DFT results

## 4H-SiC (P6$_{3}$mc), H-Ti pair (H$_\text{i}$–Ti$_\text{Si}$), ground-state configuration in each charge state
hybrid DFT (HSE06) results
remark: not checked against measurements
(-1/+1) charge transition level above the VBM: 1.83 eV
linear pressure coefficient of ε(+1/-1) − E$_{VBM}$: -4 meV/GPa
pressure coefficient of E$_{C}$ − ε(+1/-1): 7 meV/GPa